Computed values

We ran band alignment in G0W0 (on r²SCAN's bands) on the (101) surface of NbBO₄ (space group I4₁/amd) (remark: about 0.7 eV more on a face of like energy) and found that its ionisation energy by G0W0 is 8.28 eV and its electron affinity by G0W0 at the most stable face is 3.87 eV.

We ran RPBE on the (001) surface of Fe5Ir3 (space group Cmmm) and found that its adsorption energy of H by RPBE is -0.63 eV, its adsorption energy of CO by RPBE is -2.127 eV and its adsorption energy of H less that of CO by RPBE is 1.49 eV.

We ran HSE06 hybrid DFT on Li₁₆BeFe₈B₇O₃₂ (space group C2) (remark: the magnetic order is undecided) and found that its largest atomic moment is 3.80 μB, its magnetisation is 0.02 T and its lead of parallel spins over the best other order is -45 meV per magnetic atom.

We ran r²SCAN+rVV10 on the (011) surface of CuAlSnS₄ (space group Imma) and found that its surface energy is 0.70 J/m².